Computed values

cubic CdF2 (pressure: 12 GPa) was studied in rSCAN, where its average electron effective mass equals 0.40 mₑ. Measurements on CdF2 (Fm-3m) at ambient pressure find an electron mass of 0.4 m_e.